| compound | symmetry | theory | result |
|---|---|---|---|
| SrCoOsO6 | P312 | r²SCAN+U | quadrupole coupling size (Co) 18.0 MHz; highest NQR line (Co) 3.84 MHz; field gradient Vzz (O) -3.82 ×10²¹ V/m²; field gradient's asymmetry (O) 0.89; quadrupole coupling size (O) 2.37 MHz; highest NQR line (O) 0.637 MHz |
| NiH3IO6·6H2O | Pc, No. 7 | r²SCAN+rVV10 | quadrupole coupling size (I) 283 MHz; highest NQR line (I) 78.4 MHz |
| CaGa6Al2 | Immm, No. 71 | r2SCAN meta-GGA | quadrupole coupling size (Al) 3.60 MHz; highest NQR line (Al) 1.08 MHz |
| Ba2CuAlF9 | P2_1, No. 4 | r²SCAN+U | quadrupole coupling size (Al) 3.51 MHz; highest NQR line (Al) 0.990 MHz |
| VCr2B2 | P4/mbm, No. 127 | r2SCAN meta-GGA | quadrupole coupling size (Cr) 2.94 MHz; highest NQR line (Cr) 1.57 MHz; field gradient Vzz (B) 0.29 ×10²¹ V/m²; field gradient's asymmetry (B) 0.64; quadrupole coupling size (B) 0.286 MHz; highest NQR line (B) 0.153 MHz |
| ScFe2In | Pmma | r2SCAN meta-GGA | quadrupole coupling size (In) 119 MHz; highest NQR line (In) 19.7 MHz |
| Sc8CoAl3 | P6_3mc, No. 186 | r2SCAN meta-GGA | quadrupole coupling size (Al) 3.85 MHz; highest NQR line (Al) 1.11 MHz |
| La8Cu2Al | C2/m, No. 12 | r2SCAN meta-GGA | quadrupole coupling size (Al) 4.84 MHz; highest NQR line (Al) 1.39 MHz |
| double perovskite NaLa2IrO6 | - | r2SCAN meta-GGA | quadrupole coupling size (La) 56.6 MHz; highest NQR line (La) 12.0 MHz |
| EuPdAl4Si2 | P4/mmm, No. 123 | r2SCAN meta-GGA | quadrupole coupling size (Pd) 23.5 MHz; highest NQR line (Pd) 7.06 MHz; field gradient Vzz (Al) 2.48 ×10²¹ V/m²; field gradient's asymmetry (Al) 0.57; quadrupole coupling size (Al) 8.81 MHz; highest NQR line (Al) 2.50 MHz |
| LaNiHf2N4 | Cmcm, No. 63 | r2SCAN meta-GGA | quadrupole coupling size (Ni) 15.8 MHz; highest NQR line (Ni) 8.14 MHz; field gradient Vzz (Hf) 6.78 ×10²¹ V/m²; field gradient's asymmetry (Hf) 0.67; quadrupole coupling size (Hf) 552 MHz; highest NQR line (Hf) 113 MHz |
| V2MoZn | P4/mmm, No. 123 | r2SCAN meta-GGA | quadrupole coupling size (Mo) 2.34 MHz; highest NQR line (Mo) 0.703 MHz; field gradient Vzz (Zn) -3.29 ×10²¹ V/m²; field gradient's asymmetry (Zn) 0.00; quadrupole coupling size (Zn) 9.71 MHz; highest NQR line (Zn) 2.91 MHz |
| CaBiCoO5 | P2_1/c, No. 14 | r²SCAN+U | quadrupole coupling size (Bi) 234 MHz; highest NQR line (Bi) 36.4 MHz; field gradient Vzz (Co) 16.5 ×10²¹ V/m²; field gradient's asymmetry (Co) 0.20; quadrupole coupling size (Co) 168 MHz; highest NQR line (Co) 35.9 MHz |
| Ba2Pt5Ge4 | Cmce, No. 64 | r2SCAN meta-GGA | quadrupole coupling size (Ge) 38.5 MHz; highest NQR line (Ge) 6.35 MHz |
| Na2NiIO6 | C2/m, No. 12 | r2SCAN meta-GGA | quadrupole coupling size (Ni) 11.7 MHz; highest NQR line (Ni) 5.85 MHz; field gradient Vzz (I) 0.74 ×10²¹ V/m²; field gradient's asymmetry (I) 0.44; quadrupole coupling size (I) 12.4 MHz; highest NQR line (I) 3.59 MHz |
| SrCaPd2Zn2 | P-3m1, No. 164 | r2SCAN meta-GGA | quadrupole coupling size (Ca) 0.480 MHz; highest NQR line (Ca) 0.103 MHz; field gradient Vzz (Pd) 4.20 ×10²¹ V/m²; field gradient's asymmetry (Pd) 0.00; quadrupole coupling size (Pd) 67.0 MHz; highest NQR line (Pd) 20.1 MHz |